Calculated properties

At the r2SCAN level, B2NP [P3m1] (at 4 GPa) shows a lowest optical phonon frequency at Γ (imaginary shown as negative) of 285.2 cm⁻¹. At the r2SCAN level, orthorhombic yttrium nickel boride (YNiB₂) [#38] (ε_[100] = +1.5%, uniaxial) shows a lowest optical phonon frequency at Γ (imaginary shown as negative) of 143.1 cm⁻¹. According to r2SCAN, cubic WMo₂Mn intermetallic [#216] has a lowest optical phonon frequency at Γ (imaginary shown as negative) of 129.3 cm⁻¹. At the HSE06 level, trigonal Na₂Mg₂Si₂O₇ [#162] (remark: doubtful: two programs disagree under PBEsol) shows a lowest optical phonon frequency at Γ (imaginary shown as negative) of -28.99 cm⁻¹. At the PET-MAD-S 1.6 (machine-learned potential) level, orthorhombic rubidium silver fluoride (RbAg₂F₃) [#71] shows a lowest optical phonon frequency at Γ (imaginary shown as negative) of 27.90 cm⁻¹. At the PET-OMat-S (machine-learned potential) level, monoclinic Ga₇Sn₃ intermetallic [#12] (remark: doubtful: it relaxed to a cell whose proportions differ from the given one's by over 8%) shows a lowest optical phonon frequency at Γ (imaginary shown as negative) of 29.14 cm⁻¹. At the MACE-MPA-0 (machine-learned potential) level, tetragonal CaCo₂SiSb [#107] ((001) biaxial strain, ε∥ = +2.4%, ε⊥ = 0) shows a lowest optical phonon frequency at Γ (imaginary shown as negative) of 118.2 cm⁻¹. At the PET-OMAD-S (machine-learned potential) level, SrAl2P2 [P63/mmc] shows a lowest optical phonon frequency at Γ (imaginary shown as negative) of 56.20 cm⁻¹.